First-principles data

According to HSE06, oxygen vacancy near the a-ZrO<sub>2</sub>/a-Al<sub>2</sub>O<sub>3</sub> interface (3-coordinated site (all Al) in amorphous Al<sub>2</sub>O<sub>3</sub>, 4.2 Å away from interface 2) (remark: one site in one model; includes a wider rearrangement of the stack; a lower structure may be missing; this method missed its lab check; includes rebonding) has a configuration coordinate displacement ΔQ for the +2/0 transition of 18.9 amu^½ Å. At the binary-encounter-Bethe (BEB) theory on Hartree-Fock orbitals with an ωB97M-V threshold level, gaseous BCl3 (name: boron trichloride) (remark: not checked against measurements) shows a total electron-impact ionization cross section Q<sub>ion</sub>(100 eV) of 10.0 Å², a total electron-impact ionization cross section Q<sub>ion</sub>(200 eV) of 7.82 Å², a total electron-impact ionization cross section Q<sub>ion</sub>(500 eV) of 4.51 Å² and a total electron-impact ionization cross section Q<sub>ion</sub>(1000 eV) of 2.71 Å². According to r²SCAN-D4/SMD//B3LYP-D4 with 12 explicit outer waters, the aqueous ligand substitution [TaO(OH)<sub>3</sub>(H<sub>2</sub>O)<sub>2</sub>] + CH<sub>4</sub>N<sub>2</sub>O → [Ta(CH<sub>4</sub>N<sub>2</sub>O)(OH)<sub>5</sub>] + H<sub>2</sub>O (ligand, in any protonation state: urea) (remark: not checked against measurements, and ωB97M-V/SMD's mean absolute error on binding constants is 1.8 log units) has a log10(K<sub>eq</sub>) at T = 25 °C of 1.0. According to r²SCAN+rVV10, the reaction N-H* + AlMe3 → N-AlMe2* + CH4 (first ligand exchange) on NH<sub>2</sub>-covered α-cristobalite SiO<sub>2</sub>(101) (coverage 4.9 nm⁻²) (simulation box cross-sectional area: 1.63 nm2) (remark: the surface is metastable, as it has a lower form) has a saddle-point distance R(H···C) of the bond formed in the reaction of 1.46 Å, a saddle-point distance R(Al···N) of the bond formed in the reaction of 1.93 Å, a TS bond length of the scissile N-H bond of 1.32 Å, a TS bond length of the scissile Al-C bond of 2.16 Å and a lower bound on the magnitude of the TS imaginary frequency of 1285 cm⁻¹. According to r²SCAN+rVV10, a shorted capacitor of tetragonal (P4mm) PbTiO3 (001) between Pt(001) electrodes (17 cation planes thick, ending in PbO, fcc Pt strained to fit the film, single domain, with Ba in place of all the outermost cations at its top interface, polarized away from the top interface) (remark: the same calculation in HSE06 missed its lab check; an interface reacted) has an electron SBH at the interface on the tail side of the polarization vector of 1.56 eV, an electron Schottky barrier height with polarization pointing toward the interface of 0.94 eV, a hole Schottky barrier height with polarization pointing away from the interface of 0.47 eV and a Φ<sub>p</sub> (P pointing toward the interface) of 1.09 eV. At the DD-PBE0 on HSE06 geometries level, the As<sub>Si</sub>–v<sub>C</sub> center in 4H-CSi (4H polytype, charge +2, spin 1/2, on the hexagonal site of C and the hexagonal site of Si, about C3v symmetry, nucleus: Si with 4 C at 1.87 to 1.93 Å, 5.33 Å from the atom with the most spin, mean of 6 alike) (remark: the isotropic part lacks core polarization) shows a ²⁹Si isotropic hyperfine coupling constant of -3.63 MHz and an A<sub>dip</sub>(²⁹Si) (A∥ = A<sub>iso</sub> + 2A_dip) of -0.24 MHz. According to ωB97M(2)//PBE0-D3(BJ), the gas-phase reaction InMe2(OMe) → InHMe2 + HCHO (remark: not checked against measurements) has a reaction enthalpy change, ΔH<sub>rxn</sub> (298 K) of 128.5 kJ mol⁻¹. According to HSE06 ΔSCF on r²SCAN geometries, the In<sub>Si</sub>–C<sub>i</sub> center in Si-I (charge -1, atom: Si with 1 C at 1.78 Å, 3 Si at 2.32 to 2.46 Å and 1 In at 2.71 Å, 1.8 Å from the defect) (remark: such values missed their lab check; one k-point can split like atoms by about 0.3 eV; the frozen core may make Si's shifts 10 to 20% too large) has a Si 2p core-level shift relative to the perfect crystal of -0.24 eV. At the r2SCAN level, polar orthorhombic (Pca21) HfO2 with Zr on 75% of the cation sites, with the dopants filling adjacent cation planes in turn, normal to the polar phase's a axis (stress-free, Zr24Hf8O64 cell, single domain, axis 1 the long one and 3 along the polarization as counted from fluorite) (remark: not checked against measurements) shows an elastic tensor component C<sub>11</sub> of 365 GPa, an elastic tensor component C<sub>22</sub> of 395 GPa, an elastic tensor component C<sub>33</sub> of 387 GPa, an elastic tensor component C<sub>23</sub> of 128 GPa, an elastic tensor component C<sub>13</sub> of 105 GPa and an elastic tensor component C<sub>12</sub> of 140 GPa. According to HSE06 on r²SCAN geometries, an O atom (bonded to 2 In and 1 Zn at 1.97 to 2.07 Å) in low-density non-crystalline InGaZnO<sub>4</sub> (mass density 5.53 g/cm³) (defect-free, melt-quenched sample 8) (remark: such values missed their lab check; a learned potential made the glass) has an oxygen-17 quadrupolar coupling C_Q of 5.31 MHz. According to PBE0-D3(BJ), the gas-phase reaction ZrEt4 → ZrEt3 + Et has a r(Zr-C), leaving ligand, reactant geometry of 2.226 Å, a total Wiberg-Mayer bond order to the leaving ligand of 0.85, a relaxed force constant of the bond that breaks of 173 N/m, a net Bader charge on the leaving group in the reactant of -0.54 e and an unrelaxed electronic dissociation energy of 339 kJ mol⁻¹. According to B3LYP-D4/C-PCM with no outer waters, [AlF<sub>6</sub>]³⁻ dissolved in water (geometry: octahedral, multiplicity: 1) has a bond length d(Al-F) of 1.852 Å. According to r²SCAN-D4//ωB97X-D3(BJ), the dissociation of RuFCl into RuF and Cl in the gas phase (remark: not checked against measurements) has a bond dissociation energy at 0 K of 4.50 eV. At the r²SCAN+rVV10 level, an adatom of K on free-standing monolayer 2H-MoSe2 (remark: depends on the cell's size; a carrier spreads over the cell; not checked against measurements) shows a binding energy of the free neutral atom to the sheet (positive if bound) of 1.72 eV. According to r²SCAN + a Boltzmann size-effect model, CsCl-type AlRu ((111)-oriented single crystal, current direction [10-1], completely diffuse boundary scattering at the surfaces) (remark: not checked against measurements; its bulk resistivity comes from a calculation that missed its lab check) has a resistivity of a 5 nm wide square wire at 295 K of 18.3 μΩ cm, a resistivity of a 10 nm wide square wire at 295 K of 12.5 μΩ cm and a resistivity of a 20 nm wide square wire at 295 K of 9.46 μΩ cm. According to r²SCAN+rVV10//rev-vdW-DF2, the reaction Cu(hfac)(vtms)* → Cu(vtms)* + hfac* on Al-terminated θ-CuAl2(001) precovered with 21.9 Cu per nm² (1.83 nm² cell, hfac: hexafluoroacetylacetonate, vtms: vinyltrimethylsilane, SiC5H12) (remark: the same calculation in rev-vdW-DF2 missed its lab check on clean surfaces' barriers; the saddle has no imaginary mode on a rigid slab; the surface itself rearranges; counts from the reactant's rearranged layer; the layer is metastable) has a transition-state energy relative to the gas-phase reactant of -2.76 eV. At the ωB97M-V//ωB97X-D3(BJ) level, gaseous SnHF (name: fluorohydridotin) shows a Sn 5p contribution to the hole orbital after ionisation without geometry relaxation of 40 %, a H 1s contribution to the hole orbital after ionisation without geometry relaxation of 27 %, a Sn 5s contribution to the hole orbital after ionisation without geometry relaxation of 22 %, a F 2p contribution to the hole orbital after ionisation without geometry relaxation of 8 % and a √⟨r²⟩ of the orbital emptied upon vertical ionization of 1.8 Å. According to ωB97M-V//ωB97X-D3(BJ), the gas-phase dissociation GeH2(iPr) → GeH(iPr) + H (remark: not checked against measurements) has a bond dissociation energy at 0 K of 2.34 eV. At the transition-state theory on r²SCAN+rVV10 level, (cyclopentadienyl)tris(dimethylamido)hafnium adsorbed on a full inhibitor layer of benzotriazole (bound by benzotriazole → C6H5N3*; 2.0 per nm²) on clean tungsten (110) surface (1.48 nm² of surface per supercell) (remark: not checked against measurements; the adsorbed precursor has a lower state, perhaps behind a barrier; with estimated vibrations) shows an activation energy of non-dissociative desorption at 250 °C (Arrhenius) of 1.14 eV, a log10 of the prefactor of molecular desorption in s⁻¹ at 250 °C of 19.1, a log10[k<sub>des</sub>,mol (s⁻¹)] at 150 °C of 5.5, a log10[k<sub>des</sub>,mol (s⁻¹)] at 250 °C of 8.1 and a log10[k<sub>des</sub>,mol (s⁻¹)] at 350 °C of 9.9. At the rev-vdW-DF2 level, SiH2N(C(CH3)(NCH3))(CH3) adsorbed on Ru(0001) (remark: this method missed its lab check; some starts fell apart, so it may be short-lived) shows a ΔE<sub>form</sub> (ref. CH<sub>4</sub>(g), NH<sub>3</sub>(g), SiH<sub>4</sub>(g), H<sub>2</sub>(g)) of 0.53 eV. According to PBEsol on rescaled r²SCAN geometries, a freestanding (100) thin film (t = 2.99 nm) of Al in Fm-3m, no. 225 (15 atomic layers thick, [001] transport direction, T = 300 K) (remark: not checked against measurements) has a G<sub>ball</sub>/W (ΔE<sub>F</sub> = -0.2 eV) of 53.0 G₀/nm, a G<sub>ball</sub>/W (ΔE<sub>F</sub> = -0.1 eV) of 53.7 G₀/nm, a G<sub>ball</sub>/W (ΔE<sub>F</sub> = +0.1 eV) of 55.5 G₀/nm and a G<sub>ball</sub>/W (ΔE<sub>F</sub> = +0.2 eV) of 56.9 G₀/nm. At the r²SCAN-D4/SMD//B3LYP-D4 level, Si-Si bond cleavage in SiH<sub>2</sub>(OH)-SiH<sub>2</sub>SiH<sub>3</sub> (a cluster model of silicon) by OH⁻ in aqueous solution (plus 3 explicit H2O, etchant conc. 1 M, proceeding associatively) (remark: this method missed its lab check) shows an activation free energy at 25 °C (largest rise from the reactants or any earlier minimum) of 49.2 kJ mol⁻¹ and a log10 k (Eyring, per bond, k in s⁻¹, 25 °C, 1 M etchant) of 4.2. At the HSE06 on r²SCAN+rVV10 geometries level, o-HfO<sub>2</sub> (Pca2₁, polar) with 1.56% of O sites vacant and uncompensated (in-plane lattice fixed to that of the (001)-oriented polar phase under +2% biaxial strain, own lowest-energy orientation, Hf<sub>32</sub>O<sub>63</sub> supercell) (remark: not checked against measurements) shows a highest occupied level relative to that of the polar Pca2_1 film, aligned at the anions of -0.04 eV and a conduction band minimum relative to that of the polar Pca21 film (aligned at the anions) of -0.01 eV. At the PBEsol level, wurtzite-structure GaN containing 25 at.% zinc and 25 at.% zirconium relative to total cations (unstressed, disorder represented by a single Ga<sub>24</sub>Zn<sub>12</sub>Zr<sub>12</sub>N<sub>48</sub> quasirandom cell) (remark: not checked against measurements) shows an a-axis lattice parameter of 3.317 Å and a c-axis lattice parameter of 5.193 Å.